Calculated properties

PBEsol predicts that the band of the O-H stretch of OH bonded to B and Hf (mixed with the O-H stretch of weakly hydrogen-bonded OH bonded to Si; one mode per cell) at the reacting site after the step B-O-H* + HfCl4 → B-O-HfCl3* + HCl (earlier: BCl3 binds at O-H and loses Cl as HCl, then H2O replaces the grafted group's Cl with OH, releasing HCl (twice)) on (101) surface of α-cristobalite SiO2 with 4.9 Q³ silanols/nm² (1.6 nm² cell) (remark: not checked against measurements; the product may have lower forms) has an infrared intensity per cell for polarization perpendicular to the surface of 13 km/mol.

PBEsol predicts that the band of the rock of GeH3 bonded to Ge (2 modes per cell) at the reacting site after the step GeH4(g) + Cl* → GeH3* + HCl(g) (at a surface Ge atom next to Si) on chlorine-terminated Si(001) 2×1 surface (2.4 nm² cell) (remark: not checked against measurements; the product may have lower forms) has an infrared intensity per cell for polarization perpendicular to the surface of 0.1 km/mol.

r2SCAN+rVV10 predicts that the band of the C-H stretch of CH bonded to two C and Co (the lower in wavenumber of 2 such; 2 modes per cell) at the reacting site after the step CoCp(CO)2 → Co(C5H5)(CO)* + CO* on adsorbate-free Mo(110) (1.1 nm² cell) (remark: not checked against measurements; the product may have lower forms) has an infrared intensity per cell for polarization perpendicular to the surface of 0.0 km/mol.

r2SCAN+rVV10 gives the band of the bend of OH bonded to two Hf (one mode per cell) at the reacting site after the step OH* + MeSO3H → O3SMe* + H2O on HfO2(-111) (monoclinic, hydroxylated, terminal OH 2.3/nm², bridging OH 2.3/nm²) (1.3 nm² cell) (remark: not checked against measurements; the product may have lower forms) an infrared intensity per cell for polarization perpendicular to the surface of 11 km/mol.

r2SCAN+rVV10 predicts that the band of the antisymmetric deformation of CH3 bonded to Si (mixed with the umbrella of CH3 bonded to N; 5 modes per cell) at the reacting site after the step SiMe3(NMe2) → SiMe3* + NMe2* on bare (0001) facet of β-phase Si3N4 (1.5 nm² cell) (remark: not checked against measurements; the product may have lower forms) has an infrared intensity per cell for polarization perpendicular to the surface of 6.5 km/mol.

r2SCAN+rVV10 predicts that the band of the C-C stretch of CH3 bonded to C (2 modes per cell) at the reacting site after the step ZnEt* → Zn* + Et* (earlier: ZnEt2 dissociates at its bond to Et) on adsorbate-free Ru(0001) (1.0 nm² cell) (remark: not checked against measurements; the product may have lower forms) has an infrared intensity per cell for polarization perpendicular to the surface of 1.4 km/mol.

PBEsol gives the band of the skeletal bend at SiH2 bonded to N and O (mixed with the skeletal bend at N bonded to two C and Si; N-Si stretch of SiH2 bonded to N and O; one mode per cell) at the reacting site before the step O-H* + O-SiH2(NEt2)* → (O)2SiH2* + HNEt2 (earlier: SiH2(NEt2)2 binds at O-H and loses NEt2 as HNEt2) on a-InGaZnO4 with 6.9 surface OH sites per nm² (1.2 nm² cell) (remark: not checked against measurements; one small patch, and a learned potential made the glass) an infrared intensity per cell for polarization perpendicular to the surface of 0.1 km/mol.

r2SCAN+rVV10 predicts that the band of the bend of CH bonded to two C and Ru (mixed with the bend of OH bonded to two Al; the 5th highest in wavenumber of 5 such; 6 modes per cell) at the reacting site after the step O-H* + RuCp2 → O-Ru(C5H5)* + CpH on α-Al2O3(0001) (hydroxylated, bridging OH: 15.3 nm⁻²) (1.4 nm² cell) (remark: not checked against measurements; the product may have lower forms) has an infrared intensity per cell for polarization perpendicular to the surface of 100 km/mol.